Crystal & Case & Functional & Remark & Electron impact energy at maximum σ$_{ion}$ [eV] \\
\hline
gaseous tBuNH2 & name: tert-butylamine & binary-encounter-Bethe (BEB) theory on Hartree-Fock orbitals with an ωB97M-V threshold & not checked against measurements & 77 \\